With RPBE, we obtain for TiW<sub>3</sub> (space group #71) (remark: −1.95 eV on another face) a RPBE E<sub>ad</sub>(OH) of -1.246 eV.